Simulation summary

## AlB2-type scandium diboride, structure optimized with r2SCAN
PBEsol + Boltzmann transport with a constant relaxation time results
remark: the same calculation in r2SCAN missed its lab check on Hall coefficients for a constant mean free path; a component's sign depends on the scattering that is assumed
ordinary weak-field Hall coefficient at 295 K (negative if electron-like) (field along a): 0.859 ×10⁻¹⁰ m³/C
ordinary weak-field Hall coefficient at 295 K (negative if electron-like) (field along c): 0.728 ×10⁻¹⁰ m³/C
ordinary weak-field Hall coefficient at 295 K (negative if electron-like) (averaged over directions): 0.815 ×10⁻¹⁰ m³/C

## monoclinic AlCu(3 1 0) slab [C2/m], outer planes as cut: Al/Cu/Cu/Al2 at depths of 0.0/0.2/0.5/0.9 Å, axes: 12.1 × 4.1 × 6.9 Å
r²SCAN+rVV10//rev-vdW-DF2 results
remark: not checked against measurements
work function: 4.31 eV

## O-adsorbed Al(100) (θ = 25.1 O/nm², initially adsorbate-free surface), removal of one surface atom as AlO(g), cell area 1.27 nm²
rev-vdW-DF2//r²SCAN+rVV10 results
remark: not checked against measurements; a rebuilt layer, which a real surface needn't reach; an upper bound
removal energy (at the easiest site found, with any ligands taken from the surface): 7.48 eV

## transition state for the gas-phase ligand-exchange reaction Ni(CH<sub>2</sub>CHCH<sub>2</sub>)<sub>2</sub> + AlH<sub>3</sub> → NiH(CH<sub>2</sub>CHCH<sub>2</sub>) + AlH<sub>2</sub>(CH<sub>2</sub>CHCH<sub>2</sub>), step 2 of the 2-step singlet mechanism
ωB97X-D3(BJ) results
magnitude of the imaginary frequency: 67 cm-1
Ni-Al distance (additional bond between the two reactants): 2.39 Å
Ni-Al Mayer bond order (additional bond between the two reactants): 0.40
Ni-H distance (additional bond between the two reactants): 1.82 Å
Ni-H Mayer bond order (additional bond between the two reactants): 0.22
total Hirshfeld charge on the first reactant's atoms: 0.02 e

## bare TiN(100), Hf atom (bonded to 4 Br, and to N of the surface) of intact adsorbed HfBr4, coverage 0.86 per nm²
PBEsol ΔSCF on r²SCAN+rVV10 geometries results
remark: its lab check passed, but had no case like this; its calibration, in a metal, may not carry over; less sure for a transition metal in a compound
core-level Hf 4f7/2 binding energy (from the Fermi level, calibrated to one measured line): 15.68 eV

## nitrogen substituted on the oxygen site at the 180° domain wall on (010) in ferroelectric Pca2_1 Hf<sub>0.5</sub>Zr<sub>0.5</sub>O<sub>2</sub>, with the tetragonal pattern kept and the polar layers in register, cations ordered in planes that alternate along c, at -2% biaxial strain across the polar axis, charge -1, defect at (0.25, 0.75, 0.25) of the non-polar parent's cell, 3-fold O site, one defect per 53 Å² of wall
r²SCAN+rVV10 results
remark: not checked against measurements; the periodic cell distorts the wall's potential step; a lower state, in which the wall leaves or distant rows reverse, isn't counted; uncorrected for its images' field, which can attract the wall
binding energy to the wall (positive if they attract): 0.430 eV

## amorphous multicomponent oxide with In, Ga and Zn cations in a mole ratio of 2:1:3, In atom (bonded to 6 O; 3.04 Å from the defect) at an O vacancy holding two H (charge 0; as two H on metals; the missing O was bonded to 1 In and 2 Zn; nearest metals Zn at 2.2 Å, In at 2.2 Å, Zn at 2.4 Å, In at 2.9 Å and Zn at 3.2 Å)
DFT-r2SCAN results
remark: not checked against measurements; a learned potential made the glass; with the core hole its sign may differ
initial-state In 1s binding-energy shift (relative to its element's mean in the defect-free film): -0.01 eV
initial-state In 1s binding-energy shift (relative to the same atom without the defect): 0.10 eV

## the gas-phase ion-pair formation e⁻ + SiH(NMe2) → Si(NMe2)⁺ + H⁻ + e⁻
r²SCAN-D4//ωB97X-D3(BJ) results
remark: not checked against measurements
thermochemical threshold energy at 0 K: 8.97 eV

## α-cristobalite SiO<sub>2</sub>(101) surface with 4.9 single silanol groups per nm², C atom (in C3H7O2Si; bonded to H and 2 O) of the adsorbed product of the step O-SiMe2(NMe2)* + HCOOH → O-SiMe2(O2CH)* + HNMe2 (earlier: SiMe2(NMe2)2 binds at O-H and loses NMe2 as HNMe2), at a coverage of 0.61/nm²
PBEsol ΔSCF on r²SCAN+rVV10 geometries results
remark: not checked against measurements; the product may have lower forms; less sure, as electrons probably drifted into a level that the hole pulls down
core-level C 1s binding-energy shift (relative to C bonded to H and 2 O in gaseous HCOOH): -0.28 eV

## silicon, Zr at a substitutional site, charge-neutral defect, Zr displaced from the lattice site after relaxation
HSE06 (partly with r²SCAN force constants) + T-matrix and Boltzmann transport results
remark: the same calculation in r2SCAN missed its lab check; rough, as it's largely extrapolated to long waves; from a small supercell, whose images affect the defect strongly
lattice thermal conductivity at 300 K (1e21 defects/cm³): 22.4 W/(m K)

## ring-opening step cyclo[CCCHCHCH]* → CHCHCHCC* on the Si-terminated CoSi<sub>2</sub>(111) surface
harmonic transition-state theory on RPBE//rev-vdW-DF2 results
log10 of the forward rate constant in s⁻¹ (200 °C): -2.6
log10 of the forward rate constant in s⁻¹ (300 °C): 0.2
log10 of the forward rate constant in s⁻¹ (400 °C): 2.2
log10 of the backward rate constant in s⁻¹ (300 °C): 5.3

## a-Ta<sub>2</sub>O<sub>5</sub> (4.7 OH/nm²), reaction HfCp(NMe2)3 → Hf(C5H5)(NMe2)2* + NMe2* (HfCp(NMe2)3 = (cyclopentadienyl)tris(dimethylamido)hafnium), supercell area 1.27 nm², p<sub>gas</sub> = 10 Pa
transition-state theory on rev-vdW-DF2//r²SCAN+rVV10 results
remark: this method missed its lab check on sticking probabilities; one patch of a glass that a learned potential made; the product can fall back, so it assumes a further step that takes 1 s; the slab has a lower form; with estimated vibrations
log10 of the net rate per site in s⁻¹, ignoring competing reactions (150 °C): 0.5
log10 of the net rate per site in s⁻¹, ignoring competing reactions (250 °C): -2.7
log10 of the net rate per site in s⁻¹, ignoring competing reactions (350 °C): -5.1
log10 of the net rate per site in s⁻¹, ignoring competing reactions (450 °C): -6.9